PBEsol predicts that the neutral O vacancy (next to 1 Ge and 2 Sn) in ordered Sn₀.₅Ge₀.₅O₂ [Cmmm] (supercell size: 24 atoms) has a calculated gap between filled and empty levels of 1.418 eV.

WC gives Ge5Si3 [Cm] a calculated gap between filled and empty levels of 0.000 eV.

HSE06 predicts that a Sn atom occupying a Mn lattice site in AlMnO₃ [P1̄] (1 of 6 replaced) has a calculated gap between filled and empty levels of 1.861 eV, a net spin moment of the cell of 5 μB and a largest spin moment on one atom of 4.012 μB.

PBEsol predicts that a Cl atom occupying a Se lattice site in chalcopyrite GaCuSe₂ (6.25% Cl doping) has a calculated gap between filled and empty levels of 0.000 eV.

HSE06 gives a neutral Si vacancy (site 4 of 6) in SiGe [P1] (24-atom cell) (remark: doubtful: the step to a band edge, which was taken from another method's bands, may not hold here) a calculated gap between filled and empty levels of 0.000 eV.

PBE predicts that a Pb atom occupying an In lattice site in AlGa₂InSb₄ [Pm] (1 of 4 replaced) has a calculated gap between filled and empty levels of 0.000 eV.

HSE06 predicts that a neutral Se vacancy (3-fold site) in laitakarite (Bi4Se3) [R-3m] (under +0.8% of biaxial strain in the (0001) plane, 28-atom cell) has a calculated gap between filled and empty levels of 0.166 eV.

PBEsol predicts that Pb substituting for Ga (3-fold site) in RuGa3 [P42/mnm] (8.33% Pb) has a calculated gap between filled and empty levels of 0.000 eV.

HSE06 predicts that a Si atom occupying an Al lattice site (site 3 of 3) in ordered Ga₀.₅Al₀.₅N [P3m1] (16.7% Si doping) has a calculated gap between filled and empty levels of 0.000 eV.

LDA predicts that a Sb atom occupying a Sn lattice site in Sn₂W [P6₂22] (16.7% Sb doping) has a calculated gap between filled and empty levels of 0.000 eV.

WC gives the neutral Ga vacancy in CuPt-ordered In₀.₅Ga₀.₅Sb (supercell size: 28 atoms) a calculated gap between filled and empty levels of 0.000 eV.

PBEsol gives a neutral Sb vacancy (next to 1 Ga and 3 In) in InGaPSb [R3m] (32-atom cell) a calculated gap between filled and empty levels of 0.000 eV.

PBE+D4 predicts that C substituting for N in Ga2NP [P-4m2] (1 in 8) has a calculated gap between filled and empty levels of 0.000 eV.

LDA gives an Al substitutional in hexagonal-diamond Ge (3.12% Al-doped, under +2.4% (0001) epitaxial strain) a calculated gap between filled and empty levels of 0.000 eV.

HSE06 predicts that the neutral Sb vacancy (next to 2 Ga and 2 In) in Ga₃InSb₃As [Amm2] (supercell size: 32 atoms) (remark: doubtful: the step to a band edge, which was taken from another method's bands, may not hold here) has a calculated gap between filled and empty levels of 0.000 eV.

rev-vdW-DF2 gives the neutral Cl vacancy in rhombohedral CrCl₃ (supercell size: 32 atoms) a calculated gap between filled and empty levels of 0.508 eV.

PBEsol0 gives an O atom occupying a F lattice site in double perovskite InAgCs₂F₆ [Fm3̄m] (16.7% O doping) a calculated gap between filled and empty levels of 1.579 eV, a net spin moment of the cell of 0.999 μB and a largest spin moment on one atom of 0.487 μB.

HSE06 gives In₃As₂Sb [P3m1] a calculated gap between filled and empty levels of 0.127 eV.

PBE+D3 gives ordered In₀.₅Ga₀.₅As [P3m1] a calculated gap between filled and empty levels of 0.000 eV.

PBEsol predicts that the neutral Te vacancy in altaite (PbTe) (supercell size: 32 atoms) has a calculated gap between filled and empty levels of 0.070 eV.

rVV10 predicts that an In atom occupying a W lattice site (site 1 of 3) in MoW₃Se₇Te [Cm] (1 of 6 replaced) has a calculated gap between filled and empty levels of 0.000 eV.

LDA+U predicts that a Cu atom occupying a Zn lattice site (site 1 of 2) in ZnO [P6₃mc] (25% Cu doping) has a calculated gap between filled and empty levels of 0.000 eV.

revPBE+D3(BJ) predicts that a Ge atom occupying an In lattice site in w-InN (1 of 18 replaced) has a calculated gap between filled and empty levels of 0.000 eV.

PBE gives a neutral P-on-Zn antisite defect in Sn₃Zn₂HgP₆ [P4̄m2] (supercell size: 24 atoms) a calculated gap between filled and empty levels of 0.000 eV.

LDA gives the neutral Sb vacancy in Al₂Ga₂P₃Sb [R3m] (supercell size: 32 atoms) a calculated gap between filled and empty levels of 0.000 eV.

AM05 predicts that a P atom occupying a Se lattice site in ZrSSe [Imma] (1 of 8 replaced) has a calculated gap between filled and empty levels of 0.000 eV.

PBE0 predicts that a N atom occupying an O lattice site in antifluorite K₂O [Fm3̄m] (1 of 8 replaced) has a calculated gap between filled and empty levels of 2.384 eV, a net spin moment of the cell of 1 μB and a largest spin moment on one atom of 0.587 μB.

PBE+D3(BJ) predicts that HfZr2Se6 [P-1] has a calculated gap between filled and empty levels of 0.088 eV.

AM05 gives Pt substituting for Ni in NiCu2 [Fm-3m] (1 in 8) a calculated gap between filled and empty levels of 0.000 eV.

PBE predicts that C substituting for N in Si2N2O [Cmc21] (1 in 16) (remark: doubtful) has a calculated gap between filled and empty levels of 1.232 eV.

PBE+D3(BJ) gives a neutral Ga-on-Al antisite defect in ordered Ga₀.₅Al₀.₅Sb [R3m] (supercell size: 28 atoms) a calculated gap between filled and empty levels of 0.129 eV.

PBE predicts that a neutral Fe-on-Sn antisite in Heusler TiFe2Sn [Fm-3m] (32-atom cell) (remark: doubtful: the moment doesn't fit the electron count, so bands are partly filled on this k-mesh) has a calculated gap between filled and empty levels of 0.000 eV.